Calculated properties

We ran r2SCAN+rVV10 on the reaction La-O + HF → La-F + H-O of one molecule with one La-O bond in La₂Si₂O₇ (amorphous) (at one 2.38 Å bond picked for a low transition state, with the attacked La bonded to 6 O, and the leaving O to 1 Si and 2 La at angles of 105° and 138° to the bond, before the molecule comes) (remark: a learned potential made the glass) and found that its Bader charge on La at the site of attack is 2.20 e and its Bader effective charge of the departing O atom is -1.55 e. We ran r2SCAN+rVV10 on the reaction La-O + HF → La-F + H-O of one molecule with one La-O bond in LaAlO₃ (amorphous) (at one 2.79 Å bond picked for a low transition state, with the attacked La bonded to 6 O, and the leaving O to 4 La at angles of 87°, 127° and 130° to the bond, before the molecule comes) (remark: a learned potential made the glass) and found that its Bader charge on La at the site of attack is 2.12 e and its Bader effective charge of the departing O atom is -1.36 e.